DFT results

compound & symmetry & system & method & remark & superconducting critical temperature T$_{c}$ (isotropic Migdal–Eliashberg, r2SCAN, with any spin–orbit coupling correction) [K] \\
\hline
cubic Ni$_{3}$Be$_{5}$ & Im-3m & spin-orbit: if heavy & isotropic Eliashberg theory in r2SCAN & - & 0.0 \\
hexagonal La$_{2}$Y & P6$_{3}$/mmc & spin-orbit: if heavy & isotropic Eliashberg theory in r2SCAN & relaxed again to a volume 9% larger than its try's & 13.5 \\